Calculated properties

Al5P3As2 (R3m), +2.4% biaxial strain in the (0001) plane; r²SCAN; lowest zone-centre optic mode frequency (negative when imaginary): 61.36 cm⁻¹; mean κ_lat (T = 300 K): 47.41 W/(m·K); κL perpendicular to c at room temperature: 56.93 W/(m·K); κl,avg (300 K, no isotope scattering): 47.41 W/(m·K)
orthorhombic Al2GaScN4 (Cmmm), ε_[100] = -1.5%, uniaxial; r²SCAN; lowest zone-centre optic mode frequency (negative when imaginary): 194.1 cm⁻¹
Y2In2GaN5 (R-3m); PET-OMAD-S (machine-learned potential); lowest zone-centre optic mode frequency (negative when imaginary): 56.47 cm⁻¹
monoclinic MgLiCsO2 (C2/m); r²SCAN; lowest zone-centre optic mode frequency (negative when imaginary): 37.09 cm⁻¹
trigonal Ag2LuLiP2 (P-3m1); MACE-MPA-0 (machine-learned potential); lowest zone-centre optic mode frequency (negative when imaginary): 65.19 cm⁻¹
rhombohedral MgCd4S3Te2 (R3m); PBEsol; lowest zone-centre optic mode frequency (negative when imaginary): 21.41 cm⁻¹
hexagonal SnNi3 (P63/mmc), biaxial ε∥ = +0.8%, (10-10) plane; PBEsol; lowest zone-centre optic mode frequency (negative when imaginary): 102.6 cm⁻¹
orthorhombic fluorine (Cmce); rVV10 (remark: doubtful: it relaxed to a cell whose proportions differ from the given one's by over 8%); lowest zone-centre optic mode frequency (negative when imaginary): 41.67 cm⁻¹
orthorhombic Zn4CuIr2 (Cmmm); PBEsol; lowest zone-centre optic mode frequency (negative when imaginary): 82.35 cm⁻¹; λep: 0.171; electron mean free path at room temperature: 22.92 nm
orthorhombic Ni5Sb (Cmmm); r²SCAN; lowest zone-centre optic mode frequency (negative when imaginary): 139.8 cm⁻¹
rhombohedral SrClBr (R-3m), biaxial ε∥ = +1%, (11-20) plane; r²SCAN; lowest zone-centre optic mode frequency (negative when imaginary): 59.71 cm⁻¹; one-third of the trace of the high-frequency dielectric tensor: 2.917; directionally averaged long-wavelength refractive index: 1.708
ScInAl2N4 (C2/m); HISS; lowest zone-centre optic mode frequency (negative when imaginary): 177.0 cm⁻¹
monoclinic Rb3At2IBr3Cl3 (Cm); PET-MAD-S 1.6+D3(BJ) (machine-learned potential); lowest zone-centre optic mode frequency (negative when imaginary): 35.10 cm⁻¹
cubic YLaMg4 (F-43m), -4.5% biaxial strain parallel to (110), zero out-of-plane strain; PET-MAD-S 1.6 (machine-learned potential); lowest zone-centre optic mode frequency (negative when imaginary): 91.13 cm⁻¹
tetragonal hafnium diantimonide (P4/nmm), shear strain of +4.5% between the [110] and [001] directions; PBEsol; lowest zone-centre optic mode frequency (negative when imaginary): 58.54 cm⁻¹
rhombohedral Zn3Cd2Se3Te2 (R3m), biaxial ε∥ = -1%, (11-20) plane; r²SCAN; lowest zone-centre optic mode frequency (negative when imaginary): 24.25 cm⁻¹